{"formula": "CrP2RbSSe6", "sg": "C2", "xc": "r2SCAN+rVV10", "me* (DOS) [m_0]": 3.8, "effective density of states in the conduction band at 300 K [cm^-3]": 1.8e+20, "ΔE to next CB (same spin) [eV]": 0.00, "hole eff. mass [m_0]": 2.7, "hole density-of-states effective mass [m_0]": 3.9, "VB effective density of states at 300 K [cm^-3]": 1.9e+20}
{"formula": "BaCdSbH", "sg": "P4/nmm", "xc": "r2SCAN+rVV10", "me* (DOS) [m_0]": 0.26, "effective density of states in the conduction band at 300 K [cm^-3]": 3.3e+18, "energy of the next conduction band above the lowest one [eV]": 1.53, "hole eff. mass [m_0]": 0.33, "hole density-of-states effective mass [m_0]": 0.40, "VB effective density of states at 300 K [cm^-3]": 6.3e+18}
{"formula": "C8H9BrN2O4", "sg": "P-1", "xc": "r2SCAN+rVV10", "me* (DOS) [m_0]": 11, "effective density of states in the conduction band at 300 K [cm^-3]": 9.6e+20, "energy of the next conduction band above the lowest one [eV]": 0.03, "hole eff. mass [m_0]": 28, "hole density-of-states effective mass [m_0]": 15, "VB effective density of states at 300 K [cm^-3]": 1.4e+21}
{"formula": "ZnBeSe2", "sg": "R3m", "xc": "r²SCAN", "me* (DOS) [m_0]": 0.90, "effective density of states in the conduction band at 300 K [cm^-3]": 2.2e+19, "energy of the next conduction band above the lowest one [eV]": 0.51, "hole eff. mass [m_0]": 0.56, "hole density-of-states effective mass [m_0]": 1.4, "VB effective density of states at 300 K [cm^-3]": 4.1e+19}